1. rutile-structured TiO2 with Ti-site co-substitution of 2 Al and 1 Mo per 8-f.u. supercell, minimum-energy arrangement among those tried, cell and ions relaxed to zero stress, Imm2, a ≤ b along the undistorted rutile axes: PBEsol on r2SCAN+rVV10 geometries (remark: not checked against measurements) ⟨Z*aa⟩ of Mo 7.27 e, mean Mo BEC along b 7.27 e, average dynamical effective charge of molybdenum in the c direction 6.38 e, ⟨Z*aa⟩ of O -2.52 e, mean O BEC along b -2.52 e, average dynamical effective charge of oxygen in the c direction -2.96 e